First-principles data

DFT-PBEsol gives an O–vacancy defect pair (O_i–V_Ca) in CaSi2 in R-3m (in a hole beside the vacant site) (remark: not checked against measurements; probably only metastable against splitting into two defects) an E_f − E_f,min for O sites, Ca-rich limit bounded by zero native defect formation energy of 3.27 eV, an E_f − E_f,min for O sites, Si-rich limit bounded by zero native defect formation energy of 0.47 eV and an E_f − E_f,min for O sites at mid-range chemical potentials of 1.87 eV. DFT-PBEsol predicts that interstitial O next to a vacancy of Ti in Al2Ti in Cmmm (with the a axis shorter than b) (remark: not checked against measurements) has an E_f − E_f,min for O sites, Al-rich limit bounded by zero native defect formation energy of 0.15 eV, an E_f − E_f,min for O sites, Ti-rich limit bounded by zero native defect formation energy of 1.61 eV and an E_f − E_f,min for O sites at mid-range chemical potentials of 0.88 eV.